Simulation summary

We ran HSE06 on an O monovacancy (VO) in hexagonal yttrium oxysulfide (P-3m1, trigonal) and found that its (+2/+1) CTL above the VBM is 2.09 eV, its (+2/+1) CTL below the CBM is 2.05 eV, its (+1/0) CTL above the VBM is 2.88 eV, its donor ionization energy (+1/0) is 1.26 eV, its acceptor ionization energy (0/−1) is 4.02 eV and its (0/−1) CTL below the CBM is 0.12 eV.